DFT results

HSE06 ΔSCF on r2SCAN+rVV10 geometries gives a surface Hf atom (bonded to 4 O and 2 F, and to O of the adsorbate; 0.9 Å below the adsorbate-free surface's top heavy atom) beside intact adsorbed hexafluoroacetylacetone (enol) on fluorinated m-HfO2(001) with 7.6 bridging F/nm² (coverage 0.95 × 10¹⁴ cm⁻²) (remark: its lab check passed, but had no case like this; one of several forms of this termination; the surface is metastable, as it has a lower form; at best metastable, as a reacted form is lower; less sure for a transition metal in a compound) a Hf 4f7/2 CLS relative to the substrate component of -0.08 eV.